We ran rev-vdW-DF2 on the band of the Si-P stretch of PH2 bonded to Si (mixed with the motion of the slab's own bonds; one mode per cell) at the reacting site after the step PH3(g) → PH2* + H* (at the two atoms of one dimer (bare Si and bare Ge)) on clean 2×1-reconstructed Si(001) surface (simulation cell of 2.4 nm²) (remark: the product may have lower forms) and found that its vibrational frequency in the harmonic approximation is 447 cm⁻¹. We ran r2SCAN+rVV10 on the band of the O-H stretch of hydrogen-bonded OH bonded to two Al and Hf (2 modes per cell) at the reacting site after the step O-H* + HfCl4 → O-HfCl3* + HCl on hydroxylated α-Al2O3(0001), with 15.3 bridging OH per nm² (1.4 nm² cell) (remark: such values missed their lab check in r2SCAN+rVV10; the product may have lower forms) and found that its intensity-weighted centroid of the harmonic frequencies is 3385 cm⁻¹ and its harmonic frequency of the deuterated isotopologue (D replacing H) is 2464 cm⁻¹. When a Si atom occupying an In lattice site (Si_{In}) in bixbyite In2O3 (charge +1, S6 symmetry, local vibrational mode: the 3rd highest of 3 found about its light atoms, mostly of atoms other than the defect's Si, 2-fold degenerate, in a phonon gap) is calculated with r2SCAN meta-GGA (remark: its lab check passed, but had no case like this; further local modes may be missing; may lie within the host's longitudinal optical band), the vibrational frequency in the harmonic approximation is 269 cm⁻¹ and the harmonic LVM frequency ω with ³⁰Si instead of ²⁸Si as the defect Si atom is 269 cm⁻¹. We ran r2SCAN meta-GGA on the O-H pair (O_{C}–H_{i}) in 4H-SiC (space group No. 186) (4H polytype, charge -1, C1 symmetry, local vibrational mode: the highest of 4) and found that its vibrational frequency in the harmonic approximation is 1893 cm⁻¹ and its wavenumber ν̃ in the harmonic approximation for ²H on the defect's H site is 1358 cm⁻¹. We ran RPBE at r2SCAN's lattice on the Zr-N pair (Zr_{Hf}–N_{i}) in monoclinic HfO2 (space group No. 14) (charge +3, C1 symmetry, local vibrational mode: the 2nd highest of 2) (remark: its lab check passed, but had no case like this; the structure may be metastable in r2SCAN; may lie within the host's longitudinal optical band) and found that its harmonic mode frequency ω (96-site supercell, Brillouin zone sampled at one point) is 833 cm⁻¹. When the band of the torsion of OH bonded to Mo (one mode per cell) at the reacting site after the step O-MoCl4* + H2O + H2O → O-MoCl3(OH)* + HCl + H2O (earlier: MoCl5 binds at O-H and loses Cl as HCl) on alpha-cristobalite SiO2 (101) surface carrying 4.9 × 10¹⁴ single silanols/cm² (simulation cell of 1.6 nm²) is calculated with GGA-PBEsol (remark: such values missed their lab check in r2SCAN+rVV10; the product may have lower forms), the vibrational frequency in the harmonic approximation is 549 cm⁻¹. We ran GGA-PBEsol on the band of the symmetric N-H stretch of weakly hydrogen-bonded NH2 bonded to Si (one mode per cell) at the reacting site before the step N-H* + SiH2I2 → N-SiH2I* + HI on β-Si3N4(0001) with 6.0 NH2/nm² and 6.0 NH/nm² (simulation cell of 1.5 nm²) (remark: such values missed their lab check in r2SCAN+rVV10) and found that its vibrational frequency in the harmonic approximation is 3367 cm⁻¹. When the band of the symmetric Mo-F stretch of F bonded to three Mo (one mode per cell) at the reacting site before the step F* + H* → HF (earlier: HF dissociates at a bond to H) on bare Mo(110) (1.1 nm² cell) is calculated with r2SCAN+rVV10 (remark: such values missed their lab check in r2SCAN+rVV10), the vibrational frequency in the harmonic approximation is 412 cm⁻¹ and the harmonic frequency of the deuterated isotopologue (D replacing H) is 412 cm⁻¹.